With HSE06 (partly with r2SCAN force constants) + T-matrix and Boltzmann transport, we obtain for In substituting for C in 3C-SiC in #216 (1 × 10^20 defects per cm^3, each with charge +1 and 2 unpaired electrons, no phonon scattering by free carriers) (remark: the same calculation in r2SCAN missed its lab check on dopants that give free carriers; the defect's scattering is probably a little low; leaves out scattering by the defect's spin or reorientation; may not be converged in the phonon mesh; rough, as its electronic state depends on the k-points) a lattice thermal conductivity at 300 K with a boundary scattering length of 20 nm of 26.4 W/(m·K), a lattice thermal conductivity at 300 K with a boundary scattering length of 100 nm of 50.1 W/(m·K) and a lattice thermal conductivity at 300 K with a boundary scattering length of 1000 nm of 71.3 W/(m·K).